We ran DFT-r2SCAN on the C-P pair (interstitial C and P on Mo's site) in Mo (Im-3m) (108-site supercell, 1.76 Å apart, sharing no host neighbours, C beside 5 Mo) (remark: not checked against measurements; the interaction reaches far, so further shells and periodic images may matter) and found that its binding energy (positive for attraction) is 0.909 eV.